First-principles data

At the mBJ level, pyrite-type GeN2 (Pa-3) shows a calculated minimum direct band gap of 4.150 eV.